Computed values

- La₂Mg₅Y (I4/mmm): r2SCAN a 5.224 Å, unit-cell parameter c 16.42 Å, density 3.617 g/cm^3, mean nearest-neighbour distance 3.226 Å, minimum distance between any two atoms 3.186 Å
- TiCu5Au4 (C2/m): SG4 (remark: doubtful: it includes the strain energy of another functional's geometry) E_form -0.13 eV atom⁻¹
- Ag₂GeMgO₄ (I4̄): LDA (remark: doubtful: it includes the strain energy of another functional's geometry) E_form -1.46 eV atom⁻¹
- Au₃Ba₂CaSn₄ (P4̄m2), neutral interstitial O atom, 30-atom simulation cell: SG4 density of states N(E) averaged over approximately EF ± 0.4 eV 0.461 states/eV per atom
- BiLu₂O₂ (I4/mmm), (101) slab, t_film = 10.9 Å: rMS-RPBEl (remark: doubtful) density of states N(E) averaged over approximately EF ± 0.2 eV 0.079 states/eV per atom
- La2ScPt4Al3 (P-4m2), neutral Pt vacancy (site 3 of 3), 30-atom cell, from the pure elements: PBEsol E_form 3.21 eV
- CuHfPdSi₂ (I4̄m2): r²SCAN+D3(BJ)-ATM+SOC (remark: doubtful: it includes the strain energy of another functional's geometry) E_form -0.61 eV atom⁻¹
- CuPd₆Sn₂ (P4₂/mnm): HSE06 density of states N(E) averaged over approximately EF ± 0.4 eV 0.297 states/eV per atom
- Hf3Ti3VN7 (R3m): PET-OMat-S (machine-learned potential) shear modulus (VRH average) 146.3 GPa, E_Hill 368.5 GPa, stiffness matrix element C11 437.9 GPa, stiffness matrix element C12 155.1 GPa, stiffness matrix element C13 172.7 GPa, stiffness matrix element C33 420.0 GPa
- Cu3Sn (P63/mmc), Au substituting for Sn, 16.7% Au: HSEsol density of states N(E) averaged over approximately EF ± 0.4 eV 0.225 states/eV per atom
- CuTaTi (P4/nmm): HSE06 (remark: doubtful: it includes the strain energy of another functional's geometry) E_form -0.04 eV atom⁻¹
- Ta4VMo (P4/mmm), (101) surface, 12.1 Å film: PBEsol density of states N(E) averaged over approximately EF ± 0.2 eV 1.111 states/eV per atom
- Mg₆SSe₅ (C2/m), (010) slab, t_film = 11.5 Å: HSE06 surface energy γ 0.72 J/m²
- HfI₄Se₄Zr (P1): GLLB-SC hole effective mass (harmonic mean over directions) 1.235 m_0
- AsN₂SZr₄ (P6̄m2), (112̄0) slab, t_film = 5.1 Å: r2SCAN mean nearest-neighbour distance 2.313 Å, distance between the top and bottom atomic planes of the slab 4.203 Å, minimum distance between any two atoms 2.150 Å
- zinc-blende OZn, substitutional As impurity at the O site, sublattice concentration 1/16: HSEsol net spin magnetization integrated over the cell 1 μ_B, largest local spin magnetic moment μ_spin 0.295 μ_B
- STeW (Cm), neutral Te-on-S antisite defect (site 4 of 4), pure-element reservoirs, 24-atom supercell: rVV10 E_form 1.25 eV
- Ir₂La₂NiRu (C2/m): r2SCAN excess enthalpy over a mechanical mixture of R3̄m La₂Ru₃Ni and R3̄m La₂Ir₃Ni 5.629 meV/atom
- CoPtZn₂ (Fm3̄m), (110) slab, t_film = 4.2 Å: HSE03 net magnetic moment μ 0.50 μB/atom
- BaMgAu (P4/nmm), (100) surface, 13.4 Å film: r2SCAN mean nearest-neighbour distance 2.951 Å, distance between the top and bottom atomic planes of the slab 11.23 Å, minimum distance between any two atoms 2.694 Å
- Sc8Ge3BiTe4 (R-3m), Al substituting for Ge, 1 in 6: PBEsol substitution energy 2.00 eV
- TaMoS3Se (R3m), As substituting for Se, 1 in 4: r²SCAN+SOC (remark: doubtful: it includes the strain energy of another functional's geometry) substitution energy 1.53 eV
- AsCoO₆Sr (P312), (112̄0) slab, t_film = 4.9 Å: GAM ionization energy 6.84 eV
- Ir₂Si₂Y (Cmme), substitutional Ta impurity at the Y site, sublattice concentration 1/6: optB88-vdW (remark: doubtful: it includes the strain energy of another functional's geometry) substitution energy 3.11 eV